Computed values

formula; symmetry; case; method; remark; total (electronic + ionic) dielectric constant
Al₆P₃SbAs₂; Cm; -; PBEsol; doubtful; 11.6
Lu₄N₂TeSSe; Cm; -; PBEsol; doubtful; 17.0
In₂Al₃PAs₄; I4̄m2; at 6 GPa; PBEsol; doubtful; 12.4
Sr₂H₃Br; P3̄m1; on the lattice of Ba2H3Br; SOGGA; -; 20.7